Computed values

Compound, Symmetry, Case, Method, Remark, Result
(100)-oriented Rb3SbSe3 surface, P2_13, -, band alignment in G0W0 (on r2SCAN's bands), about 0.7 eV less on a face of like energy, margin for making hydrogen at pH 7 by G0W0 2.80 eV
(0001)-oriented Li2Cd3O4 surface, R-3m, against: water, band alignment in G0W0 (on r2SCAN's bands), -, margin for making hydrogen at pH 7 by G0W0 1.29 eV; margin for making oxygen at pH 7 by G0W0 -0.45 eV; limiting margin for splitting neutral water by G0W0 -0.45 eV